Simulation summary

r²SCAN predicts that 3C-carborundum (+1% biaxial strain in the (111) plane, other dimensions held) has a mean distance to the nearest neighbour of 1.890 Å, a shortest distance from Si to its first shell of neighbours of 1.890 Å and a longest distance from Si to its first shell of neighbours of 1.901 Å.
HSE06 gives beta-cristobalite silicon(IV) oxide (space group I-42d) (+4.5% biaxial strain in the (110) plane, other dimensions held) a mean distance to the nearest neighbour of 1.614 Å, a shortest distance from O to its first shell of neighbours of 1.614 Å and a longest distance from O to its first shell of neighbours of 1.614 Å.
r²SCAN gives hexagonal scandium monosulphide (space group P-6m2) (on the lattice of ScSe) a mean distance to the nearest neighbour of 2.765 Å and a mean distance from the S site to its 6 nearest neighbours of 2.765 Å.
r²SCAN predicts that rhombohedral PdNi2Ge4 (space group R-3m) (+4.5% biaxial strain in the (0001) plane, other dimensions held) has a mean distance to the nearest neighbour of 2.504 Å, a shortest distance from Ge to its first shell of neighbours of 2.446 Å and a longest distance from Ge to its first shell of neighbours of 3.049 Å.
PBEsol gives cubic MnSi4 (space group Im-3m) (on the lattice of MnGe4) a mean distance to the nearest neighbour of 2.435 Å and a mean distance from the Si site to its 2 nearest neighbours of 2.435 Å.
r²SCAN predicts that TiAgGa (space group Amm2) (on the lattice of ScAgGa) has a mean distance to the nearest neighbour of 2.719 Å and a mean distance from the Ti site to its 14 nearest neighbours of 3.065 Å.
r2SCAN+rVV10 predicts that trigonal W3S2Se4 (space group P3m1) (on the lattice of Pt3S2Se4) has a mean distance to the nearest neighbour of 2.529 Å and a mean distance from the W site to its 6 nearest neighbours of 2.544 Å.
r²SCAN gives tetragonal silver gallium disulfide (-4.5% biaxial strain in the (001) plane, other dimensions held) a mean distance to the nearest neighbour of 2.287 Å, a shortest distance from S to its first shell of neighbours of 2.232 Å and a longest distance from S to its first shell of neighbours of 2.453 Å.
r²SCAN predicts that tetragonal TiIrCoGe (space group I-4m2) (+2% uniaxial strain along [001], other dimensions held) has a mean distance to the nearest neighbour of 2.649 Å, a shortest distance from Ti to its first shell of neighbours of 2.649 Å and a longest distance from Ti to its first shell of neighbours of 2.739 Å.
r²SCAN predicts that orthorhombic Mg2SnGeN4 (space group Pmn21) (-1.5% uniaxial strain along [100], other dimensions held) has a mean distance to the nearest neighbour of 1.931 Å, a shortest distance from Ge to its first shell of neighbours of 1.855 Å and a longest distance from Ge to its first shell of neighbours of 1.871 Å.
r²SCAN gives orthorhombic Nb2W2CN3 (space group Pmm2) (on the lattice of V2W2CN3) a mean distance to the nearest neighbour of 2.115 Å and a mean distance from the Nb site to its 6 nearest neighbours of 2.157 Å.
PBEsol gives tetragonal PtIn2 (space group I4/mcm) (on the lattice of RhIn2) a mean distance to the nearest neighbour of 2.789 Å and a mean distance from the Pt site to its 10 nearest neighbours of 2.809 Å.
PBEsol gives Zr3Mg (space group Pmmm) (on the lattice of Zr3Zn) a mean distance to the nearest neighbour of 2.975 Å and a mean distance from the Mg site to its 12 nearest neighbours of 3.056 Å.
HSE06 gives Cd3ZnTe4 (space group Amm2) (+3% uniaxial strain along [100], other dimensions held) a mean distance to the nearest neighbour of 2.779 Å, a shortest distance from Te to its first shell of neighbours of 2.705 Å and a longest distance from Te to its first shell of neighbours of 2.872 Å.
HSE06 predicts that tetragonal Cd4SbAsBr2 (space group I-4) (on the lattice of Cd4SbAsI2) has a mean distance to the nearest neighbour of 2.746 Å and a mean distance from the Br site to its 4 nearest neighbours of 3.089 Å.
r²SCAN predicts that trigonal Au2In2Sb (space group P-3m1) (-4.5% uniaxial strain along [11-20], other dimensions held) has a mean distance to the nearest neighbour of 2.771 Å, a shortest distance from Au to its first shell of neighbours of 2.736 Å and a longest distance from Au to its first shell of neighbours of 2.945 Å.
r²SCAN gives hexagonal beta-CuCNS (+1% biaxial strain in the (10-10) plane, other dimensions held) a mean distance to the nearest neighbour of 1.473 Å, a shortest distance from Cu to its first shell of neighbours of 1.894 Å and a longest distance from Cu to its first shell of neighbours of 1.894 Å.
r²SCAN gives SrCuPF (space group P4/nmm) (on the lattice of SrCuAsF) a mean distance to the nearest neighbour of 2.438 Å and a mean distance from the P site to its 4 nearest neighbours of 2.371 Å.
r²SCAN predicts that cubic NaLuRuH6 (space group F-43m) (+4.5% shear strain between [110] and [001]) has a mean distance to the nearest neighbour of 1.848 Å, a shortest distance from Ru to its first shell of neighbours of 1.691 Å and a longest distance from Ru to its first shell of neighbours of 1.693 Å.
r²SCAN gives monoclinic Al2SSe2 (space group Cc) (remark: doubtful: two programs disagree under PBEsol) a mean distance to the nearest neighbour of 2.282 Å.
r²SCAN predicts that rhombohedral CoAlO3 (space group R-3) (on the lattice of TiAlO3) has a mean distance to the nearest neighbour of 1.920 Å and a mean distance from the Co site to its 6 nearest neighbours of 1.980 Å.
r²SCAN gives orthorhombic TaRh2 (space group Cmmm) (+1.6% biaxial strain in the (001) plane, other dimensions held) a mean distance to the nearest neighbour of 2.708 Å, a shortest distance from Ta to its first shell of neighbours of 2.668 Å and a longest distance from Ta to its first shell of neighbours of 3.081 Å.
r²SCAN predicts that tetragonal HfPtGe2 (space group P4/nmm) (on the lattice of HfCoGe2) has a mean distance to the nearest neighbour of 2.645 Å and a mean distance from the Pt site to its 4 nearest neighbours of 2.597 Å.
HSE06 gives rhombohedral Cd3Zn2S4Se (space group R3m) (-1.5% uniaxial strain along [11-20], other dimensions held) a mean distance to the nearest neighbour of 2.440 Å, a shortest distance from Zn to its first shell of neighbours of 2.332 Å and a longest distance from Zn to its first shell of neighbours of 2.434 Å.
r²SCAN gives trigonal SrPbTeO6 (space group P312) (+3% shear strain between [0001] and [11-20]) a mean distance to the nearest neighbour of 2.030 Å, a shortest distance from Sr to its first shell of neighbours of 2.523 Å and a longest distance from Sr to its first shell of neighbours of 2.609 Å.
r²SCAN gives tetragonal Ca3BeN2O (space group P4/mmm) (on the lattice of Sr3BeN2O) a mean distance to the nearest neighbour of 2.063 Å and a mean distance from the Ca site to its first shell of neighbours of 2.632 Å.
r²SCAN gives tetragonal ZrAlN2 (space group I41/amd) (on the lattice of NbAlN2) a mean distance to the nearest neighbour of 1.983 Å and a mean distance from the Zr site to its 6 nearest neighbours of 2.194 Å.
r²SCAN gives TiIrAgCu (space group F-43m) (on the lattice of TiIrPdCu) a mean distance to the nearest neighbour of 2.627 Å and a mean distance from the Ag site to its 8 nearest neighbours of 2.627 Å.
r²SCAN predicts that monoclinic Tl2SnCd2Te4 (space group C2/m) (on the lattice of Tl2SnZn2Te4) has a mean distance to the nearest neighbour of 2.998 Å and a mean distance from the Cd site to its 4 nearest neighbours of 2.859 Å.
r²SCAN predicts that Hf2RhAu (space group P4/mmm) (on the lattice of Hf2RhZn) has a mean distance to the nearest neighbour of 2.809 Å and a mean distance from the Au site to its 14 nearest neighbours of 3.046 Å.
HSE06 predicts that orthorhombic Sr2ZnO3 (space group Imm2) (on the lattice of Sr2CdO3) has a mean distance to the nearest neighbour of 2.214 Å and a mean distance from the Zn site to its 6 nearest neighbours of 2.502 Å.
r²SCAN predicts that tetragonal NbCdGa2 (space group P4/mmm) (on the lattice of HfCdGa2) has a mean distance to the nearest neighbour of 2.911 Å and a mean distance from the Nb site to its 12 nearest neighbours of 2.940 Å.